DFT results

We ran PBE+U on Lu2MnO4 (P4/ncc, tetragonal) and found that its largest spin moment on one atom is 4.460 μB.

When PtNi3Al4 (P4/mmm, tetragonal) is calculated with DFT (PBEsol), the lattice constant a is 2.895 Å, the lattice constant c is 11.81 Å, the density is 8.034 g/cm³, the mean distance to the nearest neighbour is 2.506 Å, the shortest distance from Al to its first shell of neighbours is 2.486 Å and the longest distance from Al to its first shell of neighbours is 2.895 Å.

When ReWTe4 (P-6m2) is calculated with rev-vdW-DF2, the volume is 26.4 Å³ per atom.

When TiNbCSi (R3m, rhombohedral) is calculated with vdW-DF-cx, the calculated band gap is 0.00 eV.

When Sr2ZrNbO6 (P4/mmm) is calculated with DFT (PBE), the volume is 14.0 Å³ per atom.

We ran MACE-MPA-0 (machine-learned potential) on ordered AlP0.25As0.75 (Pmm2, orthorhombic) and found that its volume is 22.7 Å³ per atom.

When cubic hafnium(IV) oxide (Fm-3m, cubic) is calculated with DFT (PBE), the bulk modulus is 255 GPa. In experiments on HfO2 (PbCl2 type, Pnma), the bulk modulus is 340 GPa.

We ran DFT-LDA on rock-salt LaSb (Fm-3m) and found that its calculated band gap is 0.00 eV. Measurements on LaSb (Fm-3m) find a band gap of 0 eV (NaCl type, a metal, no gap).

When NaLiTa2O6 (R32) is calculated with SevenNet-l3i5 (machine-learned potential) (remark: without LO-TO splitting), the top optical phonon is 899 cm⁻¹.

When MgCdGa4O8 (F-43m, cubic) is calculated with PBEsol+D3 (remark: doubtful: it includes the strain energy of another functional's geometry), the energy of formation is -2.07 eV per atom.

When La2LuTaO7 (Cmmm, orthorhombic) is calculated with DFT (PBE), the volume is 14.7 Å³ per atom.

We ran DFT (PBEsol) on Sc2ZrAs2Se2 (Pmmm, orthorhombic) and found that its lattice constant a is 5.335 Å, its lattice constant b is 5.352 Å, its lattice constant c is 5.365 Å, its density is 5.299 g/cm³, its mean distance to the nearest neighbour is 2.669 Å and its shortest distance from Se to its first shell of neighbours is 2.668 Å.

We ran DFT (PBE) on Pb2ZrTiO6 (Pmm2) and found that its volume is 14.4 Å³ per atom.

We ran GW (G0W0 from PBEsol) on BAl3P2As2 (P3m1, trigonal) and found that its calculated band gap is 1.32 eV.

We ran DFT (PBE) on TiSiO4 (Cmmm) (on the lattice of SnSiO4) and found that its calculated smallest direct gap is 1.029 eV.

We ran MACE-MPA-0 (machine-learned potential) on FeCoNi (Imm2, orthorhombic) and found that its volume is 11.3 Å³ per atom.